Si2CN4 (Aea2), Ga on Si's site; r2SCAN meta-GGA (remark: this charge state isn't settled); shortest Ga–N bond length, q = -3 1.86 Å; gallium displacement from the lattice site in the -3 charge state 0.16 Å
sinoite (disilicon dinitride oxide), point defect Ga(Si); HSE06 hybrid DFT; shortest Ga–N bond length, q = -3 1.95 Å; gallium displacement from the lattice site in the -3 charge state 0.45 Å
h-BN (P63/mmc), Ga on B's site; HSE06 hybrid DFT (remark: this charge state isn't settled); shortest Ga–N bond length, q = 0 1.78 Å; gallium displacement from the lattice site in the 0 charge state 0.95 Å; shortest Ga–N bond length, q = -2 1.90 Å; gallium displacement from the lattice site in the -2 charge state 1.02 Å
alpha-Si3N4 (P31c), Ga on Si's site, on the 6c site with 4 N neighbours at a mean 1.73 Å; DD-RSH-CAM (remark: this charge state isn't settled); shortest Ga–N bond length, q = +1 1.82 Å; gallium displacement from the lattice site in the +1 charge state 0.07 Å; shortest Ga–N bond length, q = 0 1.84 Å; gallium displacement from the lattice site in the 0 charge state 0.09 Å; shortest Ga–N bond length, q = -1 1.86 Å; gallium displacement from the lattice site in the -1 charge state 0.03 Å